Computed values

## Ag1 S4 Y1 Zr1 (110) surface (Imma), terminated by half a layer of Ag, with S beneath, from the bulk band edges
r2SCAN results
E_vac − E_VBM: 5.49 eV

## barium yttrium tantalate (Ba2YTaO6) (Fm-3m), (100) facet, YTaO4-terminated, with O beneath, from the bulk band edges
r2SCAN results
E_vac − E_VBM: 5.50 eV

## half-Heusler TmNiBi (111) surface, Tm-terminated, with Ni beneath, from the bulk band edges
HSE06 results
remark: 4f levels left out
E_vac − E_VBM: 3.23 eV

## Mg2HgSe3 (Cc), (010) surface, ending in MgHgSe2 over Mg2Se2, from the bulk band edges
HSE06 results
E_vac − E_VBM: 6.64 eV

## elemental phosphorus (P) (P-3m1), (0001) facet, P-terminated, with P beneath, from the bulk band edges
HSE06 results
E_vac − E_VBM: 5.32 eV

## YCuZnAs2 (P3m1), (11-20) surface, ending in YCuZnAs2 over YCuZnAs2, from the bulk band edges
HSE06 results
E_vac − E_VBM: 3.99 eV

## tungstic oxide (WO3) (P-421m), (100) facet, terminated by half a layer of O, with half a layer of O and W beneath, from the bulk band edges
r2SCAN results
E_vac − E_VBM: 7.85 eV

## rubidium chlorochromate (RbCrO3Cl) (P21/c), (100) facet, O-terminated, with Rb beneath, from the bulk band edges
r2SCAN results
E_vac − E_VBM: 7.71 eV

## Zn4CoO5 (P3m1), (11-20) surface, ending in Zn4CoO5 over Zn4CoO5, pattern: 1 of 2 that end so, from the bulk band edges
r2SCAN+U results
E_vac − E_VBM: 5.79 eV

## Ba6 Cl2 O12 Pt1 Ru2 (10-10) surface (P-3m1), Ba3OCl-terminated, with O beneath, from the bulk band edges
r2SCAN results
E_vac − E_VBM: 3.55 eV

## CaSi2B2O8 (P-1), (1-10) surface, ending in 2 B over CaO4, from the bulk band edges
r2SCAN results
E_vac − E_VBM: 6.39 eV

## Sc2 Se4 Sr1 (101) surface (Pnma), Se-terminated, with ScSe beneath, from the bulk band edges
r2SCAN+rVV10 results
E_vac − E_VBM: 5.70 eV

## aluminum orthovanadate (AlVO4) (C2/m), (010) facet, AlVO4-terminated, with AlVO4 beneath, from the bulk band edges
HSE06 results
E_vac − E_VBM: 8.33 eV

## rubidium tellurite (Rb2TeO3) (C2/m), (110) facet, O-terminated, with Te, Rb and O beneath, from the bulk band edges
r2SCAN results
E_vac − E_VBM: 5.25 eV

## C5H4N2O5Pb (10-1) surface (P21/c), terminated by H (out of CHN), with half a layer of Pb2H2O2, CN (out of CHN) and H2O2 beneath, from the bulk band edges
r2SCAN+rVV10 results
E_vac − E_VBM: 6.08 eV

## Ag3Sn2Ge3P6 (I-43m), (100) surface, ending in half a plane of Ge over 2 Sn, from the bulk band edges
HSE06 results
E_vac − E_VBM: 4.60 eV

## KB5O7(OH)2·H2O (110) surface (P21/c), H-terminated, with BO beneath, from the bulk band edges
HSE06 results
E_vac − E_VBM: 8.23 eV

## As4 Ga2 Sr3 (10-1) surface (C2/c), Ga-terminated, with As beneath, from the bulk band edges
r2SCAN+rVV10 results
E_vac − E_VBM: 3.66 eV

## Ca3 Ga2 N4 (110) surface (C2/c), Ca-terminated, with N beneath, from the bulk band edges
r2SCAN results
E_vac − E_VBM: 2.89 eV

## Co1 Cr2 Se4 (110) surface (C2/m), Se-terminated, with Cr beneath, from the bulk band edges
r2SCAN results
E_vac − E_VBM: 5.51 eV

## Ca2BeSi2O7 (P-421m), (110) surface, ending in SiO over 2 O, from the bulk band edges
HSE06 results
E_vac − E_VBM: 8.31 eV

## Sr3EuRhO6 (R-3c), (02-21) surface, ending in O over SrEuO (out of SrEuO2) and O, from the bulk band edges
HSE06 results
E_vac − E_VBM: 4.17 eV

## Ca1 La2 O6 Zr1 (10-14) surface (R-3), terminated by 2 O, with LaO beneath, from the bulk band edges
r2SCAN results
E_vac − E_VBM: 5.74 eV

## Ag1 Ca1 Sb1 (100) surface (Pnma), Ca-terminated, with Ag beneath, from the bulk band edges
HSE06 results
remark: The ionisation energy lies outside the usual range, so it may be wrong
E_vac − E_VBM: 1.91 eV

## Hf2Pd2InBi (I-42d), (001) surface, ending in Hf2InBi over 2 Pd, from the bulk band edges
r2SCAN results
E_vac − E_VBM: 4.17 eV

## F6 Mg1 Rh1 (0001) surface (R-3), Mg-terminated, with 3 F beneath, from the bulk band edges
HSE06 results
E_vac − E_VBM: 11.37 eV

## Bi1 Mg2 O6 P1 (010) surface (Cmcm), terminated by 2 O, with P beneath, from the bulk band edges
r2SCAN results
E_vac − E_VBM: 8.48 eV

## YI3 (R-3), (0001) surface, ending in 3 I over 2 Y, from the bulk band edges
r2SCAN+rVV10 results
E_vac − E_VBM: 6.66 eV

## Ba2 Cu2 Hf1 Se5 (010) surface (C2/m), Ba2 Cu2 Hf1 Se5-terminated, with Ba2 Cu2 Hf1 Se5 beneath, from the bulk band edges
HSE06 results
E_vac − E_VBM: 4.28 eV

## Na3GaF6 (P21/c), (10-1) surface, ending in F over F, F and Na, from the bulk band edges
HSE06 results
E_vac − E_VBM: 10.42 eV

## Cu2ZrF8 (I222), (011) surface, ending in F over CuF, from the bulk band edges
HSE06 results
E_vac − E_VBM: 10.07 eV

## barium pyroborate (Ba2B2O5) (P21/c), (001) facet, terminated by half a layer of O, with BO, B, BaO2, Ba, O, O, Ba, BaO2, B, BO, 2 O and BO beneath, from the bulk band edges
r2SCAN results
E_vac − E_VBM: 5.24 eV